Calculated properties

When Ga2AsBi (space group P3m1) is calculated with PBEsol (remark: without LO-TO splitting), the top zone-centre optical mode is 245 1/cm.
We ran PBE on L10 FeNi (-3% [110] uniaxial strain, lateral dimensions fixed) (remark: without LO-TO splitting) and found that its top zone-centre optical mode is 313 1/cm.
When In4AsN3 (space group P-43m) is calculated with PBE (remark: without LO-TO splitting), the top zone-centre optical mode is 445 1/cm.
We ran WC on B2 VMn (remark: without LO-TO splitting) and found that its top zone-centre optical mode is 255 1/cm.
When rhombohedral germanium telluride (+1.5% biaxial strain parallel to (0001)) is calculated with PET-OMAD-S (machine-learned potential) (remark: without LO-TO splitting), the top zone-centre optical mode is 97 1/cm. Measurements on unstrained GeTe (rhombohedral, R3m) find a highest zone-centre phonon of 122 cm⁻¹ (A1 mode, Raman).
We ran PBE on zirconium monosilicide (space group Cmmm) (remark: without LO-TO splitting) and found that its top zone-centre optical mode is 320 1/cm.
When WMoN2 (tungsten molybdenum nitride) (space group Pmm2) (+2% biaxial strain parallel to (001)) is calculated with PET-OMAD-S (machine-learned potential) (remark: without LO-TO splitting), the top zone-centre optical mode is 549 1/cm.
When rocksalt niobium carbide (space group Fm-3m) (+2.25% (001) biaxial strain, out-of-plane dimension fixed) is calculated with PBE (remark: without LO-TO splitting), the top zone-centre optical mode is 520 1/cm. As measured, unstrained NbC (Fm-3m) has a zone-centre TO phonon of 17 THz (zone-centre optical mode, TO and LO not distinguished).